First-principles data

At the r2SCAN level, the (111) facet of Zr3TlN (Pm-3m, No. 221) shows a work function Φ of 4.35 eV.
At the r2SCAN level, the (112) surface of V2P (Pnma) shows a work function Φ of 4.23 eV.
At the r2SCAN level, the (101) facet of TbAu2Si2 (I4/mmm, No. 139) shows a work function Φ of 3.41 eV.
According to r2SCAN, the (112) facet of LiCo3Ga4 (Pmmm, No. 47) has a work function Φ of 4.02 eV.
At the r2SCAN level, the (110) facet of Zr3Al2O (P4_132, No. 213) shows a work function Φ of 3.73 eV.
According to r2SCAN, the (331) facet of HfMo2 (Fd-3m, No. 227) has a work function Φ of 3.77 eV.
According to r2SCAN, the (100) surface of Nb3Al2 (P4/mbm) has a work function Φ of 3.93 eV.
At the r2SCAN level, the (31-2) surface of Co8Pt3 (C2/m) shows a work function Φ of 5.02 eV.
According to r2SCAN, the (331) facet of Ho2Pd6Be (Fm-3m, No. 225) has a work function Φ of 4.17 eV.
At the PBEsol level, the (110) surface of WGeAs (C2/m) shows a work function Φ of 4.92 eV.
At the r2SCAN level, the (132) facet of Zr3GaO (Cmcm, No. 63) shows a work function Φ of 3.59 eV.
At the r2SCAN level, the (001) facet of ReNi2 (Immm, No. 71) (no spin) shows a work function Φ of 5.14 eV.